Compound  Symmetry  Case  Method  Remark  Result
KScTi₂O₆  No. 38  -  r2SCAN meta-GGA  -  hole effective mass (harmonic mean over directions) 1.614 m₀
Ag₂Cu₃AuSn₂  No. 6  ε_biax = -0.5% in the (001) plane  DFT-LDA  -  theoretical energy band gap 0.0 eV
Ca₂CrO₂Cl₂  No. 139  -  SevenNet-0 (machine-learned potential)  not the ground state; without LO-TO splitting  highest-frequency Γ mode without LO–TO splitting 649 cm-1
YInAlN₃  No. 99  -  rev-vdW-DF2  doubtful: it includes the strain energy of another functional's geometry  formation energy per atom -0.9 eV atom⁻¹
CdZrO₃  No. 161  -  MACE-MPA-0 (machine-learned potential)  -  stiffness matrix element C44 59.96 GPa
ordered Zr₀.₅Ti₀.₅N  No. 187  -  r2SCAN meta-GGA  -  electronic density of states near the Fermi level (within about 0.2 eV) 0.278 states/eV per atom
ordered Hf₀.₂₅Zr₀.₅Ti₀.₂₅O₂  No. 25  -  DFT (PBE)  doubtful: it includes the strain energy of another functional's geometry  formation energy per atom -3.4 eV atom⁻¹
Sr2FeNiO6  P4/mmm  +3.38% shear strain between [001] and [100]  DFT (PBE)  -  theoretical energy band gap 0.0 eV
Ta₄ZrN₅  No. 187  -  DFT (PBE)  doubtful: it includes the strain energy of another functional's geometry  formation energy per atom -1.2 eV atom⁻¹
ordered CsPbCl₁.₅Br₁.₅  No. 115  -  PET-MAD-S 1.6 (machine-learned potential)  -  mean atomic volume 39 Å3/atom
HfFe₂C  No. 225  -  MACE-MPA-0 (machine-learned potential)  -  mean atomic volume 11 Å3/atom
InGa₂Sb₃  No. 156  -  PET-OMat-S (machine-learned potential)  without LO-TO splitting  highest-frequency Γ mode without LO–TO splitting 201 cm-1